Simulation summary

single Ir adatom at a close-packed step on the Nb(110) surface by DFT (PBEsol) (remark: the same calculation in r2SCAN+rVV10 missed its lab check on metal adatoms; the adatom is metastable, as it's lower once it enters or rearranges the surface) → adsorption energy of the adatom attached to the step from the lower terrace, free-atom reference (negative = bound) -9.040 eV
a single Bi adatom at a close-packed step of Al(100) by RPBE (remark: the same calculation in r2SCAN+rVV10 missed its lab check on metal adatoms) → adsorption energy of the adatom attached to the step from the lower terrace, free-atom reference (negative = bound) -2.766 eV
single Nb adatom at a close-packed step on the Ag(100) surface by r2SCAN+rVV10 (remark: this method missed its lab check on metal adatoms; the adatom is metastable, as it's lower once it enters or rearranges the surface) → adsorption energy of the adatom attached to the step from the lower terrace, free-atom reference (negative = bound) -3.426 eV
one Mo adatom at the triangular-microfaceted B step of the Re(0001) surface by r2SCAN+rVV10 (remark: this method missed its lab check on metal adatoms) → adsorption energy of the adatom attached to the step from the lower terrace, free-atom reference (negative = bound) -5.581 eV